Simulation summary

According to r2SCAN+rVV10, C8H12N2O3 in P-1 has a cell volume per atom of 8.4 Å^3/atom. At the HSE level, Ta2CrO6 in C2/m shows a calculated smallest valence-to-conduction band separation at the same k-point of 2.90 eV and a bandgap calculated with spin–orbit coupling (SOC) of 2.83 eV. At the r²SCAN level, Er2Mo3O10(SeO3)2·H2O in P2_1/m shows a b-axis electron effective mass of 0.67 m₀ and an electron effective mass along a of 26 m₀. At the r²SCAN level, ScZnAg2F7 in Imm2 shows a 2p orbital population per F atom (occupied states) of 5.7 and an occupied F 2p band centre relative to the VBM of -4.05 eV.